Calculated properties

crystal, case, theory, remark, result
bare monoclinic HfO2(-111), "Cl atom (in Cl4Si2; bonded to Si; one of 2 alike) of reacted Si2Cl6 (split into Cl4Si2 (on Hf and O) and 2 × Cl (on Hf)), coverage 0.76 per nm²", r2SCAN ΔSCF on r2SCAN+rVV10 geometries, not checked against measurements; other products may be lower, "Cl 2p3/2 core-level shift (CLS) from the line of Cl bound to Si in gas-phase Si2Cl6 -0.90 eV; Cl 2p3/2 CLS in the initial-state approximation, relative to Cl bonded to Si in isolated Si2Cl6 molecules 0.00 eV; screening term in ΔEB(Cl 2p3/2) relative to Si-bound Cl in Si2Cl6(g) -0.90 eV"
"dried non-crystalline SiO2 with strained, surface-exposed Si and free OH at an areal density of 1.4 nm⁻²", "Cl atom (in Cl3Hf; bonded to Hf; one of 3 alike) of reacted HfCl4 (split into Cl3Hf (on O) and Cl (on Si)), adsorbed at a surface density of 0.69 × 10¹⁴ per cm²", PBEsol ΔSCF on r2SCAN+rVV10 geometries, "not checked against measurements; one small patch, and a learned potential made the glass; the surface is metastable, as it has a lower form; other products may be lower", Cl 2p3/2 core-level shift (CLS) from the line of Cl bound to Hf in gas-phase HfCl4 -0.76 eV
pristine p(2×2)-reconstructed Si(100) with buckled dimers, "Cl atom (in Cl2MoO; bonded to Mo; Cl-Mo 2.23 Å) of reacted MoOCl4 (split into Cl2MoO (on Si) and 2 × Cl (on Si)), adsorbed at a surface density of 0.85 × 10¹⁴ per cm²", HSE06 ΔSCF on r2SCAN+rVV10 geometries, "not checked against measurements; other products may be lower; less sure, as electrons probably drifted into a level that the hole pulls down", Cl 2p3/2 core-level shift (CLS) from the line of Cl bound to Mo in gas-phase MoOCl4 -1.90 eV
uncovered (110) face of tungsten, "Cl atom (bonded to 3 W of the surface; one of 3 alike) of reacted MoCl5 (split into Cl2Mo (on W) and 3 × Cl (on W)), adsorbed at a surface density of 0.88 × 10¹⁴ per cm²", RPBE ΔSCF on r2SCAN+rVV10 geometries, not checked against measurements; other products may be lower, "Cl 2p3/2 BE shift (after adding the work function of the surface without adsorbates, reference: Cl attached to H in HCl vapor) -3.21 eV"